DFT results

DFT (PBEsol) gives the band of the C-H stretch of CH bonded to two O (one mode per cell) at the reacting site after the step O-HfCl3* + HCOOH → O-HfCl2(O2CH)* + HCl (earlier: HfCl4 binds at O-H and loses Cl as HCl) on α-cristobalite SiO₂(101) with a single-silanol density of 4.9 nm⁻² (slab model with a cell area of 1.6 nm²) (remark: not checked against measurements; another conformer than in r2SCAN+rVV10; the product may have lower forms; rough, from few k-points) an infrared intensity (per cell, summed over both in-plane directions) of 29 km/mol.